First-principles data

| compound | case | method | remark | result |
|---|---|---|---|---|
| S substituting for Al at the metastable form of the coincidence interface of Al-terminated θ-CuAl2(001) with Ta-terminated WC-type TaN(0001) | one solute atom per 1.08 nm², matched at 3:15 surface cells, rotated by 15°, TaN strained by 0.1% and -3.7% | r2SCAN | this method missed its lab check; an idealized interface, with no sites tried inside the TaN; the clean interface may be only metastable; the fracture surfaces are metastable; the host has moments that may be an artifact; the conductor would break within itself first | solute-induced change in the work of separation per solute atom in the Rice-Wang model, solute on the TaN side after fracture (negative = embrittling) -3.74 eV; change in Griffith work of interfacial separation due to the solute, per unit area, solute on the TaN free surface after cleavage -0.55 J/m2 |
| Mn at the fcc Cu Σ9 (221)[1-10] symmetric tilt GB | one solute atom per 0.77 nm² | RPBE | only its sign in r2SCAN was checked against measurements | ΔW<sub>sep</sub> per solute atom (Rice-Wang), as-cleaved solute site, negative for embrittlement 0.12 eV |
| t-WSi<sub>2</sub>(110)/Si-terminated 3C-SiC(111) coincidence interface containing interstitial F | one solute atom per 0.71 nm², matched at 4:9 surface cells, rotated by 0.2°, SiC strained by -1.7% and -2.5% | PBEsol | the same calculation in r2SCAN missed its lab check; an idealized interface, with no sites tried inside the SiC | solute-induced change in the work of separation per solute atom in the Rice-Wang model, solute on the WSi<sub>2</sub> side after fracture (negative = embrittling) -2.29 eV |
| N interstitial at the coincidence-site-lattice interface between NiAl(110) and Ta-terminated TaN(0001) with the WC structure | one solute atom per 1.51 nm², matched at 13:20 surface cells, rotated by 16.1°, TaN strained by 1.5% and -0.6% | r2SCAN | this method missed its lab check; an idealized interface, with no sites tried inside the TaN; the host has moments that may be an artifact; the conductor would break within itself first | solute-induced change in the work of separation per solute atom in the Rice-Wang model, solute on the NiAl side after fracture (negative = embrittling) 1.02 eV; change in Griffith work of interfacial separation due to the solute, per unit area, solute on the NiAl free surface after cleavage 0.11 J/m2 |
| S-doped Rh(111)/bcc Ta(110) coincidence interface | one solute atom per 0.75 nm², matched at 6:5 surface cells, rotated by 19.5°, Ta strained by -0.4% and -2.4% | RPBE | the same calculation in r2SCAN missed its lab check; an idealized interface, with no sites tried inside the Ta; the conductor would break within itself first | Rice-Wang change in work of separation per solute atom, solute on the Rh fracture surface (negative if embrittling) -2.42 eV |
| substitutional S on the Si site at the Si-terminated CoSi<sub>2</sub>(111)/Ru(0001) coincidence interface | one solute atom per 0.86 nm², matched at 7:13 surface cells, rotated by 5.2°, Ru strained by 2% and 2% | r2SCAN | this method missed its lab check; an idealized interface, with no sites tried inside the Ru; the conductor would break within itself first | solute-induced change in the work of separation per solute atom in the Rice-Wang model, solute on the CoSi<sub>2</sub> side after fracture (negative = embrittling) -1.47 eV; change in Griffith work of interfacial separation due to the solute, per unit area, solute on the CoSi<sub>2</sub> free surface after cleavage -0.28 J/m2 |
| S-segregated Mo(110)/3C-SiC(111) coincidence interface, Si-terminated | one solute atom per 0.84 nm², matched at 6:5 surface cells, rotated by 19.5°, SiC strained by 2.3% and 0.2% | RPBE | the same calculation in r2SCAN missed its lab check; an idealized interface, with no sites tried inside the SiC | Rice-Wang change in work of separation per solute atom, solute on the Mo fracture surface (negative if embrittling) -2.62 eV |
| O at the Σ7 (21-30)[0001] symmetric tilt grain boundary in hcp Ru | one solute atom per 0.61 nm² | r2SCAN | only its sign was checked against measurements; the host has moments that may be an artifact | free-surface minus interface segregation energy per solute atom (Rice-Wang, negative = embrittling), with the most stable site on either fracture surface -2.00 eV; change in ideal work of separation per area, solute in its most stable free-surface site on either side -0.53 J/m2 |
| C at the Mo(110)/TiN(111) coincidence interface with N-terminated TiN | one solute atom per 0.98 nm², matched at 14:13 surface cells, rotated by 0.8°, TiN strained by 0.2% and -2.7% | PBEsol | the same calculation in r2SCAN missed its lab check; an idealized interface, with no sites tried inside the TiN; the fracture surfaces are metastable | Rice-Wang change in work of separation per solute atom, solute on the Mo fracture surface (negative if embrittling) -0.81 eV |
| Ti_Si at the (112)[1-10] symmetric tilt grain boundary in C11b MoSi<sub>2</sub> | one solute atom per 0.82 nm² | PBEsol | not checked against measurements | free-surface minus interface segregation energy per solute atom (Rice-Wang, negative = embrittling), with the most stable site on either fracture surface 0.24 eV |
| Cl substituting for Ni at the coincidence interface of NiAl(110) with bcc Ta(110) | one solute atom per 0.70 nm², matched at 2:3 surface cells, rotated by 0°, Ta strained by 0.1% and 0.1% | PBEsol | the same calculation in r2SCAN missed its lab check; an idealized interface, with no sites tried inside the Ta; the conductor would break within itself first | solute-induced change in the work of separation per solute atom in the Rice-Wang model, solute on the NiAl side after fracture (negative = embrittling) -2.61 eV |
| Ti in fcc Rh at the Σ = 11 symmetric tilt boundary, GB plane (113), rotation axis [1-10] | one solute atom per 0.84 nm² | RPBE | only its sign in r2SCAN was checked against measurements | free-surface minus interface segregation energy per solute atom (Rice-Wang, negative = embrittling), with the most stable site on either fracture surface -0.06 eV |
| N_i at the NiAl(110)/Ru(0001) CSL interface | one solute atom per 0.93 nm², matched at 8:15 surface cells, rotated by 30°, Ru strained by -0.2% and -2.2% | PBEsol | the same calculation in r2SCAN missed its lab check; an idealized interface, with no sites tried inside the Ru; the conductor would break within itself first | Rice-Wang change in work of separation per solute atom, solute on the Ru fracture surface (negative if embrittling) -1.40 eV |
| Mg substituting for Cu at the (101)[010] symmetric tilt grain boundary in θ-CuAl2 | one solute atom per 0.92 nm² | r2SCAN | not checked against measurements; a lower structure of the clean boundary exists | free-surface minus interface segregation energy per solute atom (Rice-Wang, negative = embrittling), with the most stable site on either fracture surface -1.23 eV; change in ideal work of separation per area, solute in its most stable free-surface site on either side -0.21 J/m2; solute segregation energy to the free surface of CuAl<sub>2</sub>, substitutional bulk reference, most favourable site on either fracture surface (negative favours segregation) -1.58 eV |
| Cl→Ru substitution (Cl in place of Ru) at the Σ3 (111)[1-10] symmetric tilt GB in CsCl-structure RuAl | one solute atom per 0.62 nm² | RPBE | not checked against measurements; the fracture surfaces are metastable | free-surface minus interface segregation energy per solute atom (Rice-Wang, negative = embrittling), with the most stable site on either fracture surface -5.22 eV |
| Ti substituting for Ni at the Σ5 (310)[001] symmetric tilt grain boundary in CsCl-type NiAl | one solute atom per 0.78 nm² | RPBE | not checked against measurements | ΔW<sub>sep</sub> per solute atom (Rice-Wang), as-cleaved solute site, negative for embrittlement 0.62 eV |
| Th in the symmetric tilt Σ3(112)/[1-10] GB of fcc Ir | one solute atom per 0.72 nm² | RPBE | only its sign in r2SCAN was checked against measurements | ΔW<sub>sep</sub> per solute atom (Rice-Wang), as-cleaved solute site, negative for embrittlement -1.87 eV |
| Cl substituting for Ti at the coincidence interface of C54 TiSi2(001) with Ti-terminated TiN(111) | one solute atom per 1.38 nm², matched at 7:19 surface cells, rotated by 4.2°, TiN strained by -3.1% and -3.6%, with a the shortest axis and c the longest | PBEsol | the same calculation in r2SCAN missed its lab check; an idealized interface, with no sites tried inside the TiN; the host has moments that may be an artifact; the interface was relaxed in a higher electronic state; the conductor would break within itself first | solute-induced change in the work of separation per solute atom in the Rice-Wang model, solute on the TiSi<sub>2</sub> side after fracture (negative = embrittling) -2.95 eV |
| Ag at the coincidence interface of Ru(0001) with β-Si3N4(0001) | one solute atom per 1.58 nm², matched at 25:3 surface cells, rotated by 30°, Si3N4 strained by 2.6% and 2.6% | PBEsol | the same calculation in r2SCAN missed its lab check; an idealized interface, with no sites tried inside the Si3N4 | Rice-Wang change in work of separation per solute atom, solute on the Ru fracture surface (negative if embrittling) -0.32 eV |
| Cu at the coincidence interface of Mo(110) with bcc Ta(110) | one solute atom per 0.63 nm², matched at 9:8 surface cells, rotated by 19.5°, Ta strained by 1.1% and 1.1% | RPBE | the same calculation in r2SCAN missed its lab check; an idealized interface, with no sites tried inside the Ta; an atom of the conductor has entered the other material | Rice-Wang change in work of separation per solute atom, solute on the Mo fracture surface (negative if embrittling) -1.10 eV |
| Cl substituting for Si at the coincidence interface of tetragonal MoSi2(110) with Ti(0001) | one solute atom per 0.71 nm², matched at 4:9 surface cells, rotated by 0.1°, Ti strained by 2.8% and 2.5% | r2SCAN | this method missed its lab check; an idealized interface, with no sites tried inside the Ti; a lower structure may exist; a lower, rearranged form isn't counted; the conductor would break within itself first | solute-induced change in the work of separation per solute atom in the Rice-Wang model, solute on the MoSi<sub>2</sub> side after fracture (negative = embrittling) -2.88 eV; change in Griffith work of interfacial separation due to the solute, per unit area, solute on the MoSi<sub>2</sub> free surface after cleavage -0.65 J/m2 |
| interfacial O in the Ir(111)/Si<sub>3</sub>N<sub>4</sub>(0001) coincidence interface (beta polymorph of Si<sub>3</sub>N<sub>4</sub>) | one solute atom per 1.60 nm², matched at 25:3 surface cells, rotated by 30°, Si3N4 strained by 3.2% and 3.2% | PBEsol | the same calculation in r2SCAN missed its lab check; an idealized interface, with no sites tried inside the Si3N4 | Rice-Wang change in work of separation per solute atom, solute on the Ir fracture surface (negative if embrittling) -0.20 eV |
| Cl substituting for Si at the coincidence interface of tetragonal MoSi2(110) with Si-terminated 3C-SiC(111) | one solute atom per 0.71 nm², matched at 4:9 surface cells, rotated by 0.1°, SiC strained by -2% and -2.3% | RPBE | the same calculation in r2SCAN missed its lab check; an idealized interface, with no sites tried inside the SiC; includes a transfer of charge that parted faces wouldn't have | solute-induced change in the work of separation per solute atom in the Rice-Wang model, solute on the SiC side after fracture (negative = embrittling) -2.86 eV |
| Ag substituting for Si at the (011) twin boundary in C54 TiSi2 | one solute atom per 1.13 nm², with a the shortest axis and c the longest | RPBE | not checked against measurements; the fracture surfaces are metastable | free-surface minus interface segregation energy per solute atom (Rice-Wang, negative = embrittling), with the most stable site on either fracture surface -1.76 eV |
| P at a Σ3(110) twist GB in bcc Mo | one solute atom per 0.84 nm² | r2SCAN | only its sign was checked against measurements | ΔW<sub>sep</sub> per solute atom (Rice-Wang), as-cleaved solute site, negative for embrittlement -1.59 eV; ΔW<sub>sep</sub> (solute at its as-cleaved surface site) -0.30 J/m2 |
| interstitial fluorine at the coincidence boundary between the (110) face of tetragonal MoSi<sub>2</sub> and the Ti-terminated TiN(111) surface | one solute atom per 0.71 nm², matched at 4:9 surface cells, rotated by 0.1°, TiN strained by 0.9% and 0.6% | r2SCAN | this method missed its lab check; an idealized interface, with no sites tried inside the TiN; the conductor would break within itself first | solute-induced change in the work of separation per solute atom in the Rice-Wang model, solute on the MoSi<sub>2</sub> side after fracture (negative = embrittling) -2.09 eV; change in Griffith work of interfacial separation due to the solute, per unit area, solute on the MoSi<sub>2</sub> free surface after cleavage -0.47 J/m2 |
| H at the coincidence interface of Cu(111) with Ta-terminated trigonal Ta2N(0001) | one solute atom per 0.72 nm², matched at 13:9 surface cells, rotated by 13.9°, Ta2N strained by -1.2% and -1.2% | RPBE | the same calculation in r2SCAN missed its lab check; an idealized interface, with no sites tried inside the Ta2N; the conductor would break within itself first | Rice-Wang change in work of separation per solute atom, solute on the Cu fracture surface (negative if embrittling) -0.13 eV |
| In at the coincidence interface of Cu(111) with Ta-terminated WC-type TaN(0001) | one solute atom per 0.66 nm², matched at 4:3 surface cells, rotated by 30°, TaN strained by -0.6% and -0.6% | r2SCAN | this method missed its lab check; an idealized interface, with no sites tried inside the TaN; the host has moments that may be an artifact; the conductor would break within itself first | solute-induced change in the work of separation per solute atom in the Rice-Wang model, solute on the TaN side after fracture (negative = embrittling) -1.07 eV; change in Griffith work of interfacial separation due to the solute, per unit area, solute on the TaN free surface after cleavage -0.26 J/m2 |
| Ti in the symmetric tilt Σ3(111)/[1-10] GB of fcc Al | one solute atom per 0.83 nm² | RPBE | only its sign in r2SCAN was checked against measurements; may depend on the cell's size | free-surface minus interface segregation energy per solute atom (Rice-Wang, negative = embrittling), with the most stable site on either fracture surface 0.19 eV |
| interstitial C at the Σ11 (113)[1-10] symmetric tilt grain boundary in fluorite NiSi2 | one solute atom per 0.72 nm² | RPBE | not checked against measurements | ΔW<sub>sep</sub> per solute atom (Rice-Wang), as-cleaved solute site, negative for embrittlement -0.03 eV |
| nitrogen at the coherent interface between Ir(111) and Ru(0001) | one solute atom per 0.77 nm², matched at 1:1 surface cells, rotated by 0°, Ru strained by 0.5% and 0.5% | RPBE | the same calculation in r2SCAN missed its lab check; an idealized interface, with no sites tried inside the Ru; the conductor would break within itself first | Rice-Wang change in work of separation per solute atom, solute on the Ru fracture surface (negative if embrittling) -3.27 eV |
| C11b WSi<sub>2</sub> (112)[1-10] symmetric tilt grain boundary containing interstitial H | one solute atom per 0.82 nm² | r2SCAN | not checked against measurements | free-surface minus interface segregation energy per solute atom (Rice-Wang, negative = embrittling), with the most stable site on either fracture surface -0.83 eV; change in ideal work of separation per area, solute in its most stable free-surface site on either side -0.16 J/m2; segregation energy at the free surface for the solute in its preferred site on either fracture surface, zero at an interstitial site in bulk WSi<sub>2</sub> (negative = segregates) -1.92 eV |